{"compound": "Mo3Al", "space_group": "Pm-3n", "system": "solute Sn atoms, rich limits set by the pure elements or spontaneous vacancies, ignoring other compounds", "method": "optB86b-vdW on r2SCAN geometries", "remark": "the same calculation in r2SCAN missed its lab check; this route is in doubt", "Q (V_Mo mechanism, equilibrium, Mo-rich, from the most stable site) [eV]": 7.52, "equilibrium activation energy for diffusion by the Mo vacancy mechanism, relative to its most stable site (Al-rich limit) [eV]": 6.00}
{"compound": "dimolybdenum carbide (Mo2C)", "space_group": "Pbcn", "system": "solute V atoms, rich limits set by the pure elements or spontaneous vacancies, ignoring other compounds", "method": "optB86b-vdW on r2SCAN geometries", "remark": "the same calculation in r2SCAN missed its lab check; this route is in doubt", "Q (V_Mo mechanism, equilibrium, Mo-rich, from the most stable site) [eV]": 5.29, "equilibrium activation energy for diffusion by the Mo vacancy mechanism, relative to its most stable site (C-rich limit) [eV]": 5.01}